DFT results

With PBEsol, we obtain for GeInN2Ta4 (P-6m2) a B0 of 206 GPa.

Calculations on FeP2PtSr (I-4m2) with HSE06 yield a B0 of 99 GPa.

With PBEsol, we obtain for Na2Li2CaP2 (R-3m) a B0 of 38 GPa.

Calculations on Ge3SSe5 (P3m1) with r2SCAN+rVV10 yield a B0 of 38 GPa.

Calculations on BrCaI2K (Cmcm) with PET-OMat-S+D3(BJ) (machine-learned potential) yield a B0 of 19 GPa.

With r2SCAN, we obtain for Ca4GeMn4Sn3 (I4mm) (remark: not the ground state; doubtful) a B0 of 49 GPa.

Calculations on In4GaPSb4 (R3m) with PET-MAD-S 1.6 (machine-learned potential) yield a B0 of 47 GPa.

Calculations on Al3Mo4Ti (I4/mmm) with EAM (force field) (remark: doubtful: the cell is unstable against strain in DFT) yield a B0 of 99 GPa.

Calculations on AgAu3Li4Te4 (C2/m) with PBEsol yield a B0 of 24 GPa.

With PBEsol, we obtain for B4TiZr (P6/mmm) a B0 of 256 GPa.

Calculations on InNi2Ta (Fm-3m) with PBEsol yield a B0 of 196 GPa.

With LDA, we obtain for NaLiTe (P4/nmm) a B0 of 28 GPa.